{"compound": "lithium calcium orthosilicate (Li2CaSiO4)", "space_group": "I-42m, tetragonal", "system": "(100) facet, 7.6 Å film", "method": "HSE06@PBE", "valence band maximum below the vacuum level [eV]": 8.2}
{"compound": "MgZn2Te3", "space_group": "P3m1, trigonal", "system": "(11-20) facet, 4.4 Å film", "method": "PBE", "valence band maximum below the vacuum level [eV]": 5.5}
{"compound": "YLuN2", "space_group": "P4/mmm", "system": "(110) surface, 9.5 Å film", "method": "PBE", "valence band maximum below the vacuum level [eV]": 3.1}
{"compound": "sodium lanthanum oxide (NaLaO2)", "space_group": "R-3m, rhombohedral", "system": "(11-20) facet, 5.4 Å film", "method": "HSE06@PBE", "valence band maximum below the vacuum level [eV]": 4.4}
{"compound": "Cs2SnI6", "space_group": "Fm-3m", "system": "(111) surface, 7.0 Å film", "experiment": "Cs2SnI6 (Fm-3m): ionisation energy = 5.92 eV (approximate value, X-ray photoelectron spectroscopy)", "method": "PBE0@PBE", "valence band maximum below the vacuum level [eV]": 6.9}
{"compound": "ordered Sn0.25Ge0.75", "space_group": "R3m, rhombohedral", "system": "(11-20) facet, 4.2 Å film, hydrogen-capped", "method": "r2SCAN+rVV10", "valence band maximum below the vacuum level [eV]": 5.1}
{"compound": "ScBi2SbTe6", "system": "Ga incorporated on the Bi sublattice (site 2 of 2) in a sheet, 1 in 4", "method": "HSEsol", "remark": "doubtful", "valence band maximum below the vacuum level [eV]": 5.5}
{"compound": "BaSeS", "space_group": "Cc", "system": "(010) surface, 4.8 Å film", "method": "HSE06@PBE", "valence band maximum below the vacuum level [eV]": 5.9}
{"compound": "baddeleyite-type TiO2", "space_group": "P21/c", "system": "(100) surface, 9.4 Å film", "experiment": "TiO2 (phase not stated): ionisation energy = 7.3 eV", "method": "r²SCAN", "valence band maximum below the vacuum level [eV]": 7.9}
{"compound": "CdInAlO4", "space_group": "R3m, rhombohedral", "system": "(11-20) facet, 5.0 Å film", "method": "PBE", "valence band maximum below the vacuum level [eV]": 5.6}
{"compound": "zinc-blende CuCl", "space_group": "F-43m", "system": "(110) surface, 9.6 Å film", "method": "optB86b-vdW", "valence band maximum below the vacuum level [eV]": 5.4}
{"compound": "tin(IV) oxide (SnO2)", "space_group": "P3221, trigonal", "system": "(0001) facet, 10.6 Å film", "experiment": "SnO2 (P42/mnm): ionisation energy = 7.9 eV (valence band maximum relative to vacuum)", "method": "LDA", "valence band maximum below the vacuum level [eV]": 7.6}
{"compound": "ZrSiC2", "space_group": "R3m, rhombohedral", "system": "(11-20) facet, 6.6 Å film", "method": "PBE", "valence band maximum below the vacuum level [eV]": 3.3}
{"compound": "molybdenum(IV) selenide (MoSe2)", "system": "2D sheet", "method": "BLYP", "valence band maximum below the vacuum level [eV]": 5.1}
{"compound": "ordered Si1.5Ge0.5C", "space_group": "Imm2, orthorhombic", "system": "(100) facet, 6.4 Å film", "method": "PBEsol", "valence band maximum below the vacuum level [eV]": 5.1}
{"compound": "SrNi2As2", "space_group": "I4/mmm, tetragonal", "system": "(101) facet, 3.8 Å film", "method": "RPBE", "valence band maximum below the vacuum level [eV]": 4.4}
{"compound": "Ge2Sc2Se5", "space_group": "P-3m1, trigonal", "system": "2D sheet, 2 layers", "method": "LDA", "valence band maximum below the vacuum level [eV]": 6.0}
{"compound": "MgZn2O3", "space_group": "Imm2, orthorhombic", "system": "(010) facet, 19.4 Å film", "method": "r²SCAN", "valence band maximum below the vacuum level [eV]": 6.3}
{"compound": "La2WO6", "space_group": "R-3, rhombohedral", "system": "(11-20) facet, 6.4 Å film", "method": "HSE06@PBE", "valence band maximum below the vacuum level [eV]": 7.0}
{"compound": "InSc2BN4", "space_group": "Cm", "system": "(010) surface, 5.2 Å film", "method": "HSEsol", "remark": "doubtful: the cells may differ in a second way, such as a distortion that only some of them made, so their differences needn't come from the stated change", "valence band maximum below the vacuum level [eV]": 4.6}
{"compound": "Ga2NAs", "space_group": "P3m1, trigonal", "system": "(11-20) facet, 7.1 Å film", "method": "r2SCAN+D4", "valence band maximum below the vacuum level [eV]": 5.2}
{"compound": "BiSb3Te6", "system": "2D sheet", "method": "SCAN", "valence band maximum below the vacuum level [eV]": 5.1}
{"compound": "GaAlN2", "space_group": "P3m1", "system": "(11-20) surface, 9.4 Å film", "method": "RPBE", "valence band maximum below the vacuum level [eV]": 5.7}
{"compound": "ferroelectric LiNbO3", "space_group": "R3c", "system": "(11-20) surface, 5.1 Å film", "method": "PBEsol", "valence band maximum below the vacuum level [eV]": 6.4}
{"compound": "2H beta-gallium monoselenide", "system": "2D sheet, 1 layer", "experiment": "GaSe (phase not stated): ionisation energy = 5.4 eV", "method": "r2SCAN+D3(BJ)", "valence band maximum below the vacuum level [eV]": 6.2}
{"compound": "ordered Ba0.5Sr0.5O", "space_group": "P4/mmm, tetragonal", "system": "(110) facet, 10.9 Å film", "method": "HSE06@PBE", "valence band maximum below the vacuum level [eV]": 4.3}
{"compound": "ordered LiTa0.5Nb0.5O3", "space_group": "Amm2, orthorhombic", "system": "(010) facet, 13.1 Å film", "method": "PBEsol", "valence band maximum below the vacuum level [eV]": 7.7}
{"compound": "PbHCl", "space_group": "P63/mmc, hexagonal", "system": "(11-20) facet, 3.9 Å film", "method": "PBEsol", "valence band maximum below the vacuum level [eV]": 4.9}
{"compound": "SmSI-type hafnium chloronitride", "system": "2D sheet, 2 layers", "method": "PBE+D3(BJ)", "valence band maximum below the vacuum level [eV]": 6.6}
{"compound": "zinc-blende SiGe", "space_group": "F-43m", "system": "(110) surface, 15.7 Å film, hydrogen-capped", "method": "LDA", "valence band maximum below the vacuum level [eV]": 4.5}
{"compound": "AsPTe3", "system": "sheet", "method": "PBE", "valence band maximum below the vacuum level [eV]": 4.5}
{"compound": "ordered Cd0.2Hg0.4Zn0.4Te", "space_group": "Cm, monoclinic", "system": "(010) facet, 8.8 Å film", "method": "PBE", "valence band maximum below the vacuum level [eV]": 5.0}